a free-standing (110) film of 2 cation layers cut from tetragonal (P42/nmc) Hf0.5Zr0.5O2, indexed on a 3.6 × 3.6 × 5.2 Å cell, Hf and Zr in alternate planes, bare, held to its symmetry by LDA on r2SCAN+rVV10 geometries (remark: not checked against measurements; keeps its phase only while its symmetry is held) -> surface energy (mean of both faces) 3.2 J/m², energy relative to the bulk monoclinic (P21/c) phase 2707.4 meV per cation, magnitude of the difference between its faces' vacuum levels 0.00 eV
Rh2Si (Pnma), (012) facet, outer planes as cut: Rh/Rh/Si/Si at depths of 0.0/0.1/0.3/0.5 Å, axes: 5.5 × 3.9 × 7.4 Å by rev-vdW-DF2 (remark: not checked against measurements) -> surface energy 2.4 J/m²
free-standing (112) slab of tetragonal (P42/nmc) HfO2 with 5 cation layers, orientation given in the axes of a 3.6 × 3.6 × 5.2 Å cell, both faces clean, constrained to its original symmetry by r2SCAN+rVV10 (remark: not checked against measurements; keeps its phase only while its symmetry is held) -> surface energy (mean of both faces) 2.1 J/m², energy relative to the bulk monoclinic (P21/c) phase 1103.1 meV per cation, energy above the lowest structure found for this film 88 meV per cation, magnitude of the difference between its faces' vacuum levels 0.00 eV
free-standing (11-20)-cut membrane of corundum-structured Al2O3 (R-3c) comprising 4 cationic layers, hkl relative to a 4.8 Å × 4.8 Å × 13.0 Å cell, unpassivated by r2SCAN+rVV10 (remark: not checked against measurements) -> surface energy (mean of both faces) 2.5 J/m², energy relative to the bulk α (corundum, R-3c) phase 700.5 meV per cation, magnitude of the difference between its faces' vacuum levels 0.00 eV